Computed values

* fluorinated (-111) surface of monoclinic HfO2 with 18.3 F atoms per nm², reaction Hf* + 4 F* + 2 CH3OH(g) → Hf vacancy + HfF2(OCH3)2(g) + 2 HF(g) at a top Hf atom (originally bonded to already come out onto the surface, 6.3 Å from its site, and has 6 F), surface: rebuilt, cell area: 1.31 nm²: r2SCAN+rVV10 (remark: this method missed its lab check on which materials etch; the surface has many rebuilt forms, and lower ones may exist; the surface is metastable, as it has a lower form) overall reaction energy per atom removed 3.66 eV